We ran r²SCAN on substitutional Ta on Si sites at the (112)[1-10] symmetric tilt grain boundary of C11b-MoSi2 (solute concentration at the boundary of 1 atom/0.82 nm²) (remark: not checked against measurements; the solute relaxes over 1 Å off that site) and found that its impurity segregation energy at the most favourable site with respect to a substitutional lattice site in bulk MoSi2 (negative = exothermic) is -2.15 eV.